Computed values

[rev-vdW-DF2] orthorhombic AuS₂Cl (C222₁) (remark: doubtful: two programs disagree under rev-vdW-DF2): me* = 0.45 m_0
[DFT (r2SCAN)] Zn6Hg2S6TeSe (Imm2), +0.8% biaxial strain in the (001) plane: me* = 0.13 m_0
[mTASK] C6H4ClNO (P21), +2% biaxial strain in the (100) plane, other dimensions held (remark: doubtful): me* = 5.32 m_0
[LAK] C10H10Ru (Pnma), +1.5% shear strain between [100] and [001]: me* = 1.19 m_0